DFT-PBE run on RhAl3 (space group P4/mmm) finished: atomic volume = 15 A^3/atom
DFT-r2SCAN run on Cs2Mn2ZnO4 (space group C2/c) finished: net magnetization = 0.0 μB per atom
DFT-PBEsol run on tetragonal InGaAl₂N₄ (space group I4̄, no. 82), external pressure of 2.5 GPa finished: theoretical minimum direct energy gap = 2.122 eV
DFT-r2SCAN run on CdSeMoO₆, 2D form finished: EA = 5.1 eV
DFT-r2SCAN run on cubic ZnIr (space group Pm3̄m, no. 221) finished: atomic volume = 14 A^3/atom
DFT-PBEsol run on monoclinic Pt₄GeSi₃ (space group Pm, no. 6), in the unit cell of Ni₄GeSi₃ finished: density of states within about 0.2 eV of the Fermi energy = 0.211 states/eV per atom
DFT-r2SCAN run on rhombohedral SrCr₄O₈ (space group R3̄m, no. 166) finished: net magnetization = 0.8 μB per atom
PET-MAD-S 1.6+D3(BJ) (machine-learned potential) run on rhombohedral PbSnPBi (space group R3m, no. 160) (remark: without LO-TO splitting) finished: top zone-centre optical mode = 351 cm-1
PBE+D3(BJ) run on trigonal HfSSe (space group P3m1, no. 156), biaxial ε_∥ = -1%, (0001) plane finished: energy difference ΔE with respect to the unstrained lattice = 2.375 meV/atom, direction-averaged in-plane stress σ_ip (positive for tension) = -1.614 GPa
DFT-r2SCAN run on Cd5ZnS5Se (space group P2) finished: a = 5.841 angstrom, lattice parameter b = 5.840 angstrom, c lattice constant = 9.226 angstrom, ρ_calc = 4.820 g/cm^3, average nearest-neighbor distance = 2.473 angstrom, cell angle beta (conventional cell) = 108.4 degrees
LAK run on tetragonal ScTiTaO₆ (space group P4₂nm, no. 102), in the unit cell of AlTiTaO₆ finished: electron band mass = 2.02 m₀
vdW-DF run on SrAl2TiO6 (space group R32), at 1.5 GPa finished: electron band mass = 1.35 m₀